DFT results

diffusion of the pair of substitutional P and a vacancy on Si sites along the (114)[1-10] symmetric tilt grain boundary in C11b WSi2 by GGA-PBEsol (remark: not checked against measurements) => energy of the defect at the boundary minus that of the same defect in bulk WSi₂ -1.73 eV